First-principles data

formula & space group & case & theory & result & experiment \\
\hline
HoPtAu & P$\bar{6}$2m, no. 189 & - & r²SCAN & D$_{calc}$ 15.36 g/cm³; energy above the lowest-energy combination of other phases 41 meV/atom; D(E$_{F}$) 0.41 per eV per atom & - \\
SrFeAsO & P2$_{1}$/m, no. 11 & - & r²SCAN & D$_{calc}$ 5.50 g/cm³; energy above the lowest-energy combination of other phases -11 meV/atom; energy of cohesion 4.60 eV atom⁻¹; D(E$_{F}$) 0.12 per eV per atom & - \\
FeB-type HfB & Pnma & no spin & r²SCAN & D$_{calc}$ 12.17 g/cm³; energy of cohesion 7.07 eV atom⁻¹; D(E$_{F}$) 0.372 per eV per atom & HfB (orthorhombic, Pnma): density 12.19 g/cm³ \\
PdRuMoO$_{6}$ & P312, no. 149 & - & r²SCAN & D$_{calc}$ 6.83 g/cm³; energy above the lowest-energy combination of other phases 143 meV/atom; energy of cohesion 4.98 eV atom⁻¹; D(E$_{F}$) 0.20 per eV per atom & - \\
copper(II) stannate & R$\bar{3}$c, no. 167 & - & r2SCAN+rVV10 & D$_{calc}$ 6.77 g/cm³; energy above the lowest-energy combination of other phases 176 meV/atom; energy of cohesion 4.55 eV atom⁻¹ & - \\
niobium dinitride & C2/m, no. 12 & - & r²SCAN & D$_{calc}$ 6.60 g/cm³; energy of cohesion 6.16 eV atom⁻¹; D(E$_{F}$) 0.041 per eV per atom & - \\
ZrNbWN5 & P4/mmm & - & r²SCAN & D$_{calc}$ 6.61 g/cm³; energy of cohesion 6.46 eV atom⁻¹; D(E$_{F}$) 0.06 per eV per atom & - \\
BaMn$_{3}$FeF$_{11}$ & R3c, no. 161 & - & r²SCAN & D$_{calc}$ 4.10 g/cm³; energy above the lowest-energy combination of other phases 29 meV/atom; energy of cohesion 4.70 eV atom⁻¹ & - \\
Li$_{6}$Ni$_{3}$Fe$_{5}$CrO$_{15}$ & C2/c, no. 15 & - & r2SCAN+U & D$_{calc}$ 4.91 g/cm³; energy above the lowest-energy combination of other phases 10 meV/atom & - \\
Ag2CuPO4 & C2/c & - & r2SCAN+rVV10 & D$_{calc}$ 6.04 g/cm³; energy above the lowest-energy combination of other phases 43 meV/atom; energy of cohesion 4.48 eV atom⁻¹; D(E$_{F}$) 0.15 per eV per atom & - \\
Cu$_{3}$AsTe$_{4}$ & P$\bar{4}$3m, no. 215 & - & r2SCAN+rVV10 & D$_{calc}$ 6.17 g/cm³; energy above the lowest-energy combination of other phases 21 meV/atom; energy of cohesion 3.22 eV atom⁻¹; D(E$_{F}$) 0.37 per eV per atom & - \\
tetragonal dimanganese boride & - & - & r²SCAN & D$_{calc}$ 7.30 g/cm³; energy above the lowest-energy combination of other phases 40 meV/atom; energy of cohesion 4.49 eV atom⁻¹; D(E$_{F}$) 0.30 per eV per atom & density 7.18 g/cm³ (tetragonal, theoretical density) \\
copper(I) arsenide & P6$_{3}$/mmc, no. 194 & NM calculation & r2SCAN+rVV10 & D$_{calc}$ 8.17 g/cm³; energy of cohesion 3.76 eV atom⁻¹; D(E$_{F}$) 0.065 per eV per atom & Cu3As (hexagonal): density 7.85 g/cm³ \\
YZr$_{2}$Te$_{3}$ & Pmm2, no. 25 & - & r2SCAN+rVV10 & D$_{calc}$ 7.06 g/cm³; energy above the lowest-energy combination of other phases 58 meV/atom; energy of cohesion 5.18 eV atom⁻¹; D(E$_{F}$) 0.25 per eV per atom & - \\
Li₃YMn₂Zr₂N₆ & No. 156 & - & r²SCAN & D$_{calc}$ 5.04 g/cm³; energy above the lowest-energy combination of other phases 103 meV/atom; energy of cohesion 5.14 eV atom⁻¹ & - \\
Ti$_{4}$CoIr & P4/mmm, no. 123 & - & r²SCAN & D$_{calc}$ 8.25 g/cm³; energy above the lowest-energy combination of other phases 35 meV/atom; energy of cohesion 5.61 eV atom⁻¹; D(E$_{F}$) 0.56 per eV per atom & - \\
Ba$_{2}$Ca$_{2}$Sb$_{2}$O & I4/mmm, no. 139 & - & r²SCAN & D$_{calc}$ 4.78 g/cm³; energy above the lowest-energy combination of other phases -44 meV/atom; energy of cohesion 4.21 eV atom⁻¹ & - \\
TaCuBa₂Te₅ & P1 & - & r²SCAN & D$_{calc}$ 6.23 g/cm³; energy above the lowest-energy combination of other phases 81 meV/atom; energy of cohesion 4.09 eV atom⁻¹; D(E$_{F}$) 0.27 per eV per atom & - \\
CrCoIrPdPtZn$_{3}$ & P4mm, no. 99 & - & r²SCAN & D$_{calc}$ 12.28 g/cm³; energy above the lowest-energy combination of other phases 39 meV/atom; energy of cohesion 4.06 eV atom⁻¹; D(E$_{F}$) 0.56 per eV per atom & - \\
Li$_{2}$In$_{3}$Bi$_{3}$ & R3m, no. 160 & - & r²SCAN & D$_{calc}$ 6.40 g/cm³; energy above the lowest-energy combination of other phases 18 meV/atom; energy of cohesion 2.39 eV atom⁻¹; D(E$_{F}$) 0.05 per eV per atom & - \\
Cu$_{2}$GeO$_{5}$ & P1, no. 1 & - & r²SCAN & D$_{calc}$ 5.25 g/cm³; energy above the lowest-energy combination of other phases 43 meV/atom; energy of cohesion 4.26 eV atom⁻¹; D(E$_{F}$) 0.04 per eV per atom & - \\
ScZrFe$_{3}$Ge & P6$_{3}$mc, no. 186 & - & r²SCAN & D$_{calc}$ 6.95 g/cm³; energy above the lowest-energy combination of other phases 50 meV/atom; energy of cohesion 4.99 eV atom⁻¹; D(E$_{F}$) 0.53 per eV per atom & - \\
Y2Co3Ru & R-3m & no spin & r²SCAN & D$_{calc}$ 8.18 g/cm³; energy of cohesion 4.81 eV atom⁻¹; D(E$_{F}$) 1.204 per eV per atom & - \\
digallium selenide & P2$_{1}$/c, no. 14 & - & r2SCAN+rVV10 & D$_{calc}$ 5.28 g/cm³; energy above the lowest-energy combination of other phases 48 meV/atom; energy of cohesion 3.32 eV atom⁻¹; D(E$_{F}$) 0.06 per eV per atom & Ga2Se (phase not stated): density 5.024 g/cm³ \\
rhombohedral arsenic(III) iodide & R$\bar{3}$, no. 148 & - & r²SCAN & D$_{calc}$ 4.43 g/cm³; energy above the lowest-energy combination of other phases -65 meV/atom; energy of cohesion 1.87 eV atom⁻¹ & density 4.73 g/cm³ (hexagonal, 298 K), cohesive energy 1.76 eV per atom (heats of formation) \\
Cu4(SO4)Se & P213 & - & r2SCAN+rVV10 & D$_{calc}$ 5.05 g/cm³; energy above the lowest-energy combination of other phases 190 meV/atom; energy of cohesion 3.98 eV atom⁻¹ & - \\
Zr$_{3}$Ag$_{2}$B$_{4}$ & R$\bar{3}$m, no. 166 & - & r²SCAN & D$_{calc}$ 7.26 g/cm³; energy above the lowest-energy combination of other phases 61 meV/atom; energy of cohesion 5.96 eV atom⁻¹; D(E$_{F}$) 0.35 per eV per atom & - \\
Sn$_{2}$VO$_{4}$F & P2/m, no. 10 & - & r2SCAN+rVV10 & D$_{calc}$ 5.82 g/cm³; energy above the lowest-energy combination of other phases 72 meV/atom; energy of cohesion 5.17 eV atom⁻¹ & - \\
LaMg$_{3}$N$_{3}$ & P6$_{3}$/mmc, no. 194 & - & r2SCAN+rVV10 & D$_{calc}$ 4.24 g/cm³; energy above the lowest-energy combination of other phases 74 meV/atom; energy of cohesion 4.51 eV atom⁻¹ & - \\
dhcp iron(I) hydride & - & - & r²SCAN & D$_{calc}$ 6.90 g/cm³; energy above the lowest-energy combination of other phases 71 meV/atom; energy of cohesion 3.43 eV atom⁻¹; D(E$_{F}$) 0.47 per eV per atom & - \\
Mn$_{5}$PtAs$_{2}$ & C2, no. 5 & - & r2SCAN+rVV10 & D$_{calc}$ 8.33 g/cm³; energy above the lowest-energy combination of other phases 110 meV/atom; energy of cohesion 4.06 eV atom⁻¹; D(E$_{F}$) 0.43 per eV per atom & - \\
La2SiN2S2 & P-1 & - & r2SCAN+rVV10 & D$_{calc}$ 4.64 g/cm³; energy above the lowest-energy combination of other phases 184 meV/atom; energy of cohesion 6.02 eV atom⁻¹ & - \\